First-principles data

1. TlIF6 (R-3, No. 148), (11-20) surface, atoms: as cut, against: CdTe: band alignment (HSE06, as a correction to r2SCAN+rVV10) conduction-band discontinuity ΔEC with respect to CdTe (HSE06 hybrid functional) 0.28 eV, valence-band discontinuity ΔEv seen by holes from CdTe (HSE06 hybrid functional) 2.7 eV, minimum band offset relative to CdTe (HSE06) 0.28 eV
2. TlIF4 (P4/m, No. 83), (001) surface, against: CdTe: band alignment (HSE06, as a correction to r2SCAN+rVV10) conduction-band discontinuity ΔEC with respect to CdTe (HSE06 hybrid functional) 1.63 eV, valence-band discontinuity ΔEv seen by holes from CdTe (HSE06 hybrid functional) 0.60 eV, minimum band offset relative to CdTe (HSE06) 0.60 eV